Relaxed structures from a DFT study of the step MoO2Cl2 → MoO2Cl* + Cl* on bare Ge(100), with buckled dimers (p(2×2))

They can include metastable forms, forms that only their symmetry keeps from distorting, and reference structures, such as a clean host or a free molecule. Many lattices were held, and may come from another functional. Learned potentials proposed many of the starting structures, and made any amorphous part.

A slab (2 Cl, 56 Ge, 16 H, 1 Mo and 2 O atoms), relaxed in r2SCAN+rVV10 with the first 32 atoms held:
77
Lattice="11.3135 0 0 0 11.3135 0 0 0 23" pbc="T T F"
H 3.683 0.842 4.757
H 9.322 0.855 4.75
H 4.815 1.974 4.757
H 10.459 1.992 4.75
H 0.855 3.665 4.75
H 6.498 3.683 4.757
H 1.992 4.802 4.75
H 7.63 4.815 4.757
H 3.665 6.511 4.75
H 9.34 6.498 4.757
H 4.802 7.648 4.75
H 10.472 7.63 4.757
H 0.842 9.34 4.757
H 6.511 9.322 4.75
H 1.974 10.472 4.757
H 7.648 10.459 4.75
Ge 2.828 0 5.688
Ge 8.485 0 5.688
Ge 0 2.828 5.688
Ge 5.657 2.828 5.688
Ge 2.828 5.657 5.688
Ge 8.485 5.657 5.688
Ge 0 8.485 5.688
Ge 5.657 8.485 5.688
Ge 1.414 1.414 7.102
Ge 7.071 1.414 7.102
Ge 4.243 4.243 7.102
Ge 9.899 4.243 7.102
Ge 1.414 7.071 7.102
Ge 7.071 7.071 7.102
Ge 4.243 9.899 7.102
Ge 9.899 9.899 7.102
Ge 5.66 -0.001 8.518
Ge 11.297 0.016 8.506
Ge 8.52 2.795 8.518
Ge 2.792 2.867 8.521
Ge 0.027 5.635 8.512
Ge 5.643 5.67 8.511
Ge 2.858 8.448 8.508
Ge 8.45 8.517 8.515
Ge 9.905 7.084 9.834
Ge 1.427 9.894 9.832
Ge 4.23 1.443 9.867
Ge 7.071 4.229 9.852
Ge 9.918 1.397 10.014
Ge 1.405 4.254 10.035
Ge 4.238 7.044 10.002
Ge 7.051 9.916 10.002
Ge 8.586 5.578 11.197
Ge 0.036 8.47 11.214
Ge 2.834 11.296 11.237
Ge 5.641 2.849 11.269
Ge 5.612 8.511 11.433
Ge 8.442 0.033 11.466
Ge -0.001 2.813 11.488
Ge 2.835 5.658 11.505
Ge 7.124 6.963 12.624
Ge 1.583 1.448 12.833
Ge 9.732 4.167 12.837
Ge 1.443 7.245 12.809
Ge 9.948 9.856 12.757
Ge 7.101 1.588 12.857
Ge 4.216 4.088 12.853
Ge 4.089 9.862 12.851
Ge 4.959 0.698 13.621
Ge 0.787 10.603 13.666
Ge 6.307 4.955 13.907
Ge 10.863 6.086 13.88
Ge 9.091 7.887 13.937
Ge 3.265 2.39 14.471
Ge 8.111 3.214 14.526
Ge 2.435 8.859 14.487
O 6.143 8.993 15.188
O 6.018 6.033 15.442
Mo 7.018 7.571 15.375
Cl 11.306 5.677 15.987
Cl 8.192 7.667 17.304

A slab (2 Cl, 56 Ge, 16 H, 1 Mo and 2 O atoms), relaxed in rev-vdW-DF2 with the first 32 atoms held:
77
Lattice="11.3135 0 0 0 11.3135 0 0 0 23" pbc="T T F"
H 3.683 0.842 4.757
H 9.322 0.855 4.75
H 4.815 1.974 4.757
H 10.459 1.992 4.75
H 0.855 3.665 4.75
H 6.498 3.683 4.757
H 1.992 4.802 4.75
H 7.63 4.815 4.757
H 3.665 6.511 4.75
H 9.34 6.498 4.757
H 4.802 7.648 4.75
H 10.472 7.63 4.757
H 0.842 9.34 4.757
H 6.511 9.322 4.75
H 1.974 10.472 4.757
H 7.648 10.459 4.75
Ge 2.828 0 5.688
Ge 8.485 0 5.688
Ge 0 2.828 5.688
Ge 5.657 2.828 5.688
Ge 2.828 5.657 5.688
Ge 8.485 5.657 5.688
Ge 0 8.485 5.688
Ge 5.657 8.485 5.688
Ge 1.414 1.414 7.102
Ge 7.071 1.414 7.102
Ge 4.243 4.243 7.102
Ge 9.899 4.243 7.102
Ge 1.414 7.071 7.102
Ge 7.071 7.071 7.102
Ge 4.243 9.899 7.102
Ge 9.899 9.899 7.102
Ge 11.301 0.013 8.541
Ge 5.65 5.664 8.547
Ge 5.656 0.001 8.554
Ge 8.52 2.795 8.563
Ge 2.792 2.866 8.569
Ge 0.025 5.637 8.553
Ge 2.862 8.446 8.552
Ge 8.451 8.516 8.561
Ge 7.072 4.232 9.942
Ge 9.911 7.086 9.928
Ge 1.427 9.896 9.913
Ge 4.235 1.439 9.959
Ge 9.92 1.388 10.082
Ge 1.401 4.259 10.113
Ge 4.244 7.035 10.07
Ge 7.043 9.916 10.073
Ge 8.599 5.569 11.335
Ge 0.038 8.483 11.349
Ge 5.643 2.849 11.402
Ge 2.84 11.285 11.368
Ge 5.608 8.507 11.542
Ge 8.432 0.037 11.569
Ge 11.31 2.806 11.59
Ge 2.836 5.663 11.613
Ge 7.121 6.962 12.78
Ge 9.933 9.868 12.92
Ge 1.597 1.47 12.983
Ge 7.12 1.594 13.022
Ge 4.186 4.077 13.011
Ge 9.724 4.126 13.011
Ge 1.471 7.262 12.97
Ge 4.079 9.828 13.021
Ge 4.947 0.7 13.799
Ge 0.802 10.598 13.856
Ge 10.885 6.065 14.039
Ge 6.304 4.95 14.075
Ge 9.096 7.879 14.133
Ge 3.232 2.418 14.72
Ge 2.464 8.819 14.747
Ge 8.122 3.192 14.775
O 6.104 9.041 15.315
Mo 6.975 7.599 15.52
O 5.965 6.058 15.614
Cl 0.044 5.651 16.167
Cl 8.142 7.712 17.467

A slab (2 Cl, 56 Ge, 16 H, 1 Mo and 2 O atoms), relaxed in PBEsol with the first 32 atoms held:
77
Lattice="11.3135 0 0 0 11.3135 0 0 0 23" pbc="T T F"
H 3.683 0.842 4.757
H 9.322 0.855 4.75
H 4.815 1.974 4.757
H 10.459 1.992 4.75
H 0.855 3.665 4.75
H 6.498 3.683 4.757
H 1.992 4.802 4.75
H 7.63 4.815 4.757
H 3.665 6.511 4.75
H 9.34 6.498 4.757
H 4.802 7.648 4.75
H 10.472 7.63 4.757
H 0.842 9.34 4.757
H 6.511 9.322 4.75
H 1.974 10.472 4.757
H 7.648 10.459 4.75
Ge 2.828 0 5.688
Ge 8.485 0 5.688
Ge 0 2.828 5.688
Ge 5.657 2.828 5.688
Ge 2.828 5.657 5.688
Ge 8.485 5.657 5.688
Ge 0 8.485 5.688
Ge 5.657 8.485 5.688
Ge 1.414 1.414 7.102
Ge 7.071 1.414 7.102
Ge 4.243 4.243 7.102
Ge 9.899 4.243 7.102
Ge 1.414 7.071 7.102
Ge 7.071 7.071 7.102
Ge 4.243 9.899 7.102
Ge 9.899 9.899 7.102
Ge 5.657 0 8.527
Ge 11.3 0.013 8.518
Ge 8.523 2.793 8.531
Ge 2.791 2.868 8.535
Ge 0.027 5.635 8.522
Ge 5.646 5.667 8.521
Ge 2.861 8.446 8.52
Ge 8.448 8.519 8.529
Ge 4.23 1.44 9.894
Ge 7.077 4.232 9.877
Ge 9.908 7.088 9.859
Ge 1.43 9.892 9.858
Ge 9.922 1.394 10.033
Ge 4.238 7.038 10.021
Ge 7.046 9.918 10.023
Ge 1.404 4.258 10.057
Ge 8.595 5.579 11.241
Ge 5.647 2.848 11.304
Ge 0.034 8.475 11.259
Ge 2.843 11.287 11.281
Ge 8.439 0.037 11.492
Ge 11.311 2.815 11.515
Ge 2.833 5.661 11.539
Ge 5.605 8.51 11.462
Ge 7.117 6.96 12.664
Ge 9.937 9.858 12.802
Ge 1.596 1.463 12.867
Ge 7.115 1.599 12.899
Ge 4.202 4.073 12.89
Ge 9.727 4.154 12.893
Ge 1.452 7.256 12.861
Ge 4.085 9.841 12.912
Ge 4.946 0.712 13.634
Ge 0.806 10.593 13.684
Ge 6.316 4.934 13.929
Ge 10.861 6.089 13.925
Ge 9.086 7.883 13.99
Ge 3.262 2.39 14.535
Ge 8.111 3.208 14.596
Ge 2.432 8.854 14.567
O 6.092 8.96 15.196
Mo 6.996 7.55 15.39
O 6.014 6.004 15.48
Cl 11.284 5.714 16.047
Cl 8.156 7.7 17.316
